Simulation summary

Task: estimate the HSE06@PBE result for InGaAl3P2As3 (space group Cm).
Answer: calculated bandgap energy 2.07 eV

Q: What does PBE0 give for Na2La2Si3O10 (space group I4/mmm)?
A: The calculated widest gap in the density of states around E_F is 5.188 eV and the calculated ε(lowest unoccupied) − ε(highest occupied) is 5.188 eV.